Calculated properties

formula & symmetry & case & method & result \\
\hline
half-Heusler BiNiSc & F4̄3m & - & r²SCAN & rms displacement along one axis at 0 K (Sc) 0.045 Å; rms displacement along one axis at 0 K (Ni) 0.042 Å; rms displacement along one axis at 0 K (Bi) 0.030 Å \\
Er₂Na₂B₂TeO₁₀ & P2₁/c & - & r²SCAN & isochoric specific heat at 298 K 0.430 J/(g K) \\
RuO₅P & C2/c & - & r²SCAN & highest phonon frequency 1149 cm-1; highest longitudinal phonon frequency at gamma 1140 cm-1; mean phonon frequency 485 cm-1; Debye temperature of the mean phonon frequency 931 K; widest phonon gap 86 cm-1; zero point energy 90.2 meV/atom \\
ScCuSrTe₂S & Cmcm & n-type carriers & HSE06 + spin-orbit coupling & Seebeck coefficient at 300 K (doping 1e+18 per cm³) -396 μV/K; Seebeck coefficient at 300 K (doping 1e+19 per cm³) -207 μV/K; Seebeck coefficient at 300 K (doping 1e+20 per cm³) -68 μV/K \\
RuIrF6 & P312 & at 600 K & r²SCAN & median free path (heat carriers) 19 nm; median speed (heat carriers) 2.5 km/s; median lifetime (heat carriers) 6.6 ps \\
2H-GaCuO₂ & P6₃/mmc & - & r²SCAN & highest polar longitudinal frequency 755 cm-1 \\
TaCoSr₂O₆ & Fm3̄m & - & r2SCAN+U & static dielectric constant 20 \\
NbInCa₂O₆ & P2₁/c & - & r²SCAN & rms displacement along one axis at 0 K (Ca) 0.049 Å; rms displacement along one axis at 0 K (In) 0.032 Å; rms displacement along one axis at 0 K (Nb) 0.031 Å; rms displacement along one axis at 0 K (O) 0.058 Å \\